Computed values

Q: What does HSE06+D3(BJ) give for C3H3N7S3 (P-1) (remark: doubtful)?
A: The electron effective mass m* is 1.39 m_e.

Task: estimate the rVV10 result for C7H8S (P21) (at 2 GPa) (remark: doubtful: the cell isn't fully relaxed).
Answer: harmonic mean of the directional hole effective masses 7.565 m_e

Q: What does r²SCAN give for BaAl2ZrO6 (R32)?
A: The harmonic mean of the directional hole effective masses is 1.045 m_e.

Task: estimate the GGA-PBEsol result for V2WC2 (Cmc21).
Answer: volume 10 Å3/atom